Pb8S3Se4Te [P4/mmm, #123], bromine dopant on a selenium site (BrSe) (site 2 of 2), 1/8 substitution / HSE06 (remark: doubtful) / net spin moment of the cell: 0.000 μB / largest spin moment on one atom: 0.000 μB